Within HSE06-D3(BJ)//r²SCAN+rVV10 with a ωB97M-V cluster correction, the etch step (*O)3SiF + PF5(g) → (*O)2SiF2 + *OPF4 (PF5 breaking the Si-O back bond) on (101)-oriented α-cristobalite SiO2 with 4.9 single surface silanol groups per square nanometer (1.63 nm² cell) (remark: r2SCAN+rVV10 missed its lab check on barriers) is found to have an energy barrier from the adsorbed reactants to the transition state of 1.14 eV, an energy of the transition state with respect to the infinitely separated reactants of 0.84 eV, an E_a (reverse) of 0.33 eV and an effective barrier (largest energy rise from an earlier to a later state along the pathway) of 1.14 eV.